Computed values

HfZrO4 [Pc], W on Hf's site, polar orthorhombic phase, Hf and Zr in alternate (001) planes, charge -1, spin 3/2, about C1 symmetry, nucleus: Zr with 7 O at 2.05 to 2.24 Å, 3.41 Å from the atom with the most spin by DFT-HSE06 (remark: hardly checked against measurements for such a metal; the isotropic part is numerically unsure by about 3 MHz; the isotropic part lacks core polarization) -> ⁹¹Zr principal hyperfine coupling constant of smallest magnitude -4.91 MHz, A(⁹¹Zr) principal value (middle in magnitude) -5.52 MHz, zirconium-91 principal hyperfine coupling (largest in magnitude) -5.90 MHz
monoclinic O2Zr [P21/c], Tc dopant on a Zr site (Tc_Zr), charge -3, spin 1, about C1 symmetry, nucleus: Zr with 7 O at 2.13 to 2.30 Å and 1 Tc at 2.71 Å, 2.71 Å from the atom with the most spin by DFT-HSE06 (remark: hardly checked against measurements for such a metal; this charge is never the stable one; the ground state is unsure; the isotropic part is numerically unsure by about 3 MHz; the isotropic part lacks core polarization) -> ⁹¹Zr principal hyperfine coupling constant of smallest magnitude 1.27 MHz, A(⁹¹Zr) principal value (middle in magnitude) -3.42 MHz, zirconium-91 principal hyperfine coupling (largest in magnitude) -4.41 MHz